Computed values

Task: estimate the PET-OMAD-S (machine-learned potential) result for the (10-10) surface plane of 2H-AlP (6.7 Å slab).
Answer: specific surface energy 0.88 J m-2

Q: What does DFT-PBEsol give for the (100) surface of Ti2GeSi3 in C2 (8.4 Å film)?
A: The specific surface energy is 1.94 J m-2.

Task: estimate the DFT-r2SCAN result for the (10-10) surface of ZrTi2N3 in P-3m1 (5.3 Å film).
Answer: specific surface energy 2.75 J m-2

Task: estimate the MACE-MPA-0 (machine-learned potential) result for the (110) surface plane of L10 CuNi (10.5 Å slab).
Answer: specific surface energy 1.86 J m-2

Task: estimate the vdW-DF-cx result for the (10-10) surface plane of C14 CrBe2 (10.9 Å slab) (remark: doubtful: it includes the strain energy of another functional's geometry).
Answer: specific surface energy 4.05 J m-2

Q: What does DFT-PBEsol give for the (110) surface of Fe2CoNi in P4/mmm (4.1 Å film)?
A: The specific surface energy is 2.25 J m-2.

Q: What does DFT-PBE give for the (001) surface plane of Pt2Mo-type Ni2Mo (7.6 Å slab) (remark: doubtful: it includes the strain energy of another functional's geometry)?
A: The specific surface energy is 2.51 J m-2.

Task: estimate the DFT-PBEsol result for the (11-20) surface of AgIn in P-6m2 (9.5 Å film).
Answer: specific surface energy 0.54 J m-2

Task: estimate the DFT-PBEsol result for the (11-20) surface of Zn2SSe in R3m (5.8 Å film).
Answer: specific surface energy 0.49 J m-2

Task: estimate the rev-vdW-DF2 result for the (100) surface of In3Al2As2Sb3 in Imm2 (8.9 Å film) (remark: doubtful: it includes the strain energy of another functional's geometry).
Answer: specific surface energy 0.55 J m-2

Task: estimate the DFT-PBE result for the (010) surface plane of Mo3Ta2 in Fmmm, orthorhombic (9.2 Å slab).
Answer: specific surface energy 2.58 J m-2

Q: What does PET-OMAD-S (machine-learned potential) give for the (11-20) surface of CuPt-ordered InAlP2 in R3m (8.1 Å film)?
A: The specific surface energy is 0.80 J m-2.

Task: estimate the DFT-PBEsol result for the (10-10) surface plane of Ni2Ge in P63/mmc, hexagonal (13.8 Å slab).
Answer: specific surface energy 1.88 J m-2

Task: estimate the PET-MAD-S 1.6 (machine-learned potential) result for the (100) surface plane of trirutile Ta2MgO6 (4.7 Å slab).
Answer: specific surface energy 1.25 J m-2

Task: estimate the DFT-PBEsol result for the (100) surface of CoNiB2 in Pmn21 (7.4 Å film).
Answer: specific surface energy 3.15 J m-2

Q: What does DFT-PBEsol give for the (11-20) surface plane of Ti3WC4 in R-3m, rhombohedral (6.1 Å slab)?
A: The specific surface energy is 3.60 J m-2.

Q: What does PET-OMAD-S (machine-learned potential) give for the (100) surface of ZrTiSi2 in Pmn21 (5.5 Å film)?
A: The specific surface energy is 2.02 J m-2.

Task: estimate the EAM (force field) result for the (0001) surface plane of CuAu2 in P-3m1, trigonal (6.6 Å slab).
Answer: specific surface energy 1.17 J m-2

Task: estimate the rigid-ion Morse (force field) result for the (100) surface plane of TiGeO4 in Pmn21, orthorhombic (5.8 Å slab).
Answer: specific surface energy 1.66 J m-2

Task: estimate the DFT (LDA) result for the (010) surface of TaWO4 in Cmmm (7.1 Å film) (remark: doubtful: it includes the strain energy of another functional's geometry).
Answer: specific surface energy 1.63 J m-2

Task: estimate the DFT-PBE result for the (110) surface plane of Al2InN3 in Cmc21, orthorhombic (9.8 Å slab).
Answer: specific surface energy 1.78 J m-2

Q: What does SevenNet-l3i5 (machine-learned potential) give for the (001) surface plane of FeB-type LaSi (11.9 Å slab)?
A: The specific surface energy is 0.79 J m-2.

When SiO2 (phase not stated) is measured, the mean surface energy is 0.287 J/m².
Q: What does MACE-MPA-0 (machine-learned potential) give for the (001) surface plane of alpha-cristobalite SiO2 (10.3 Å slab)?
A: The specific surface energy is 1.89 J m-2.

Q: What does MACE-MPA-0 (machine-learned potential) give for the (11-20) surface plane of CuSrBaO2Br in R3m, rhombohedral (4.1 Å slab)?
A: The specific surface energy is 0.44 J m-2.